crystal	system	method	remark	largest harmonic wavenumber of the hydrogen vibrations [cm-1]	Bader atomic charge of H [e]
H interstitial in amorphous In-Ga-Zn-O (In:Ga:Zn = 10:1:1)	charge -1, with H bonded to In at 1.87 Å, In at 2.19 Å, and 2.41 Å from the nearest O	DFT-r2SCAN	a learned potential made the glass; this method's wavenumbers just missed their lab check	1315	-0.44